BaSiO3 (space group Pnma)
functional: r²SCAN+rVV10
V/N: 14.5 Å³ per atom

BaSrPt (space group R3m)
functional: DFT (PBEsol)
ω_log: 6.2 meV
product λ⟨ω²⟩ of EPC constant and mean square phonon frequency: 9 meV²

SrMg2In (space group Cmcm)
functional: r²SCAN, for the best-conducting or the mean polarisation
Epl of the lowest plasmon mode (best-conducting or average polarization): 10.50 eV

BaMg2IrH8 (space group R-3m)
functional: r²SCAN+rVV10
E_f: -0.43 eV atom⁻¹

MgCuGa (space group P4/nmm)
functional: r2SCAN meta-GGA
magnetic moment: 0.00 Bohr magnetons per atom

AuPb2 (space group Fm-3m)
functional: r2SCAN meta-GGA
magnetic moment: 0.00 Bohr magnetons per atom

Os2AlSi (space group P4/mmm)
functional: r2SCAN meta-GGA
magnetic moment: 0.00 Bohr magnetons per atom

Ti6Ru5Cu3 (space group P4/mmm)
functional: DFT (PBE)
V/N: 14.3 Å³ per atom

Bi2AuGeTe5 (space group P2/m)
functional: r²SCAN+rVV10
E_f: -0.13 eV atom⁻¹

Li2ZrHgCd2 (space group P4/mmm)
functional: r2SCAN meta-GGA
V/N: 18.9 Å³ per atom

BaCoGe2O6 (space group Pmmm)
functional: r²SCAN+U
largest local moment: 2.48 Bohr magnetons
magnetization: 0.00 T
absolute value of the spin polarization at EF: 0.0 %
FM stabilisation energy against the most favourable competing order: -39 meV per magnetic atom

In3Te4 (space group R-3m)
functional: phonons alone in PBEsol, at 300 K
electron mean free path λ (300 K): 8.1 nm

CaGa2As2 (space group R-3m)
functional: rev-vdW-DF2
density: 4.72 g/cm³
decomposition energy ΔEd (compound minus competing phases): -29 meV atom⁻¹
total density of states (TDOS) at EF: 0.01 per eV per atom
lab value: CaGa2As2 (trigonal): density 4.793 g/cm³ (200 K, calculated from X-ray cell)

ZnSeO4·H2O (space group C2/c)
functional: HSE06 hybrid DFT
theoretical direct band gap: 5.14 eV

AlB2-type ZrB2
functional: DFT (PBEsol)
ρel-ph (T = 300 K, lowest-resistivity direction): 4.50 uOhm cm
resistivity anisotropy ρ_max/ρ_min: 1.26
resistivity of a square wire of width 8 nm at 300 K: 28.1 uOhm cm

cubic ZrO2
functional: r²SCAN+rVV10
decomposition energy ΔEd (compound minus competing phases): 46 meV atom⁻¹

ErAlMoO6 (space group P312)
functional: PET-OMat, quasi-harmonic to first order, on a structure that the potential relaxed and DFT didn't
mean linear thermal expansivity at 300 K calculated with a machine-learned force field (MLFF): 5.7 10⁻⁶/K
MLIP-predicted mean CLTE, 300 K to 1000 K: 7.0 10⁻⁶/K
average Grüneisen parameter at 300 K from a machine-learning potential: 0.98
MLIP-predicted isochoric thermal pressure coefficient at 300 K: 2.55 MPa/K
lattice thermal expansion coefficient (1/a)(da/dT) at 300 K with an ML potential: 5.9 10⁻⁶/K
linear thermal expansivity parallel to b at T = 300 K (machine-learned force field): 5.9 10⁻⁶/K

MoH2 (space group P63mc)
functional: r2SCAN meta-GGA
density: 7.82 g/cm³
decomposition energy ΔEd (compound minus competing phases): 64 meV atom⁻¹
crystal binding energy relative to isolated atoms: 3.36 eV atom⁻¹
total density of states (TDOS) at EF: 0.27 per eV per atom

NiAs-type MnSe
functional: HSE06+D3
theoretical band-gap energy: 1.96 eV
lab value: MnSe (NaCl type, Fm-3m): band gap 2.5 eV

Ti5SiSb2 (space group I4/mcm)
functional: r2SCAN meta-GGA
density: 6.14 g/cm³
decomposition energy ΔEd (compound minus competing phases): -36 meV atom⁻¹
crystal binding energy relative to isolated atoms: 4.85 eV atom⁻¹
total density of states (TDOS) at EF: 0.79 per eV per atom

Cu2WTe4 (space group I-42m)
functional: r²SCAN+rVV10
density: 7.01 g/cm³
decomposition energy ΔEd (compound minus competing phases): 34 meV atom⁻¹
crystal binding energy relative to isolated atoms: 3.87 eV atom⁻¹

LiGaAl (space group Cmcm), wavelength: 250, thickness: 10
functional: PBE, from the optical spectrum
free-carrier plasma energy: 7.23 eV

AgZn2InS4 (space group I-42m)
functional: r2SCAN meta-GGA
magnetic moment: 0.00 Bohr magnetons per atom

Sr3Bi4I2 (space group I4/mmm)
functional: r2SCAN meta-GGA
−ε′/ε″ (633 nm): 3.36
reflectivity at 633 nm: 69 %

MgPd4In3 (space group Im-3m)
functional: r2SCAN meta-GGA
E_f: -0.64 eV atom⁻¹

herzenbergite (SnS)
functional: HSE06 hybrid DFT
magnetic moment: 0.00 Bohr magnetons per atom

AgBi2Se3Cl (space group P21/m)
functional: r²SCAN+rVV10
low-frequency dielectric constant: 70.7

PtSiS (space group P213), temperature: 300
functional: r2SCAN meta-GGA
average lattice thermal conductivity κL at 300 K without isotope scattering (Boltzmann transport equation, r2SCAN): 44.22 W/m-K
relative coherence contribution to the lattice thermal conductivity at 300 K (BTE, r2SCAN): 0.0 %
r2SCAN BTE 4ph share of heat-carrying phonon scattering at T = 300 K: 4 %

Pt3CdIn2 (space group P6/mmm)
functional: r2SCAN meta-GGA
density: 12.56 g/cm³
decomposition energy ΔEd (compound minus competing phases): 23 meV atom⁻¹
crystal binding energy relative to isolated atoms: 4.35 eV atom⁻¹
total density of states (TDOS) at EF: 0.33 per eV per atom

KNa2PO4 (space group I-42m)
functional: r²SCAN+rVV10
lowest optical phonon frequency at Γ: 137 1/cm
highest zone-centre vibrational frequency including the LO shift: 1083 1/cm

TiOI2 (space group Imm2)
functional: r2SCAN meta-GGA
electron effective mass m*: 1.16 m0

LiSi2As3 (space group Cc)
functional: r²SCAN+D4
magnetic moment: 0.00 Bohr magnetons per atom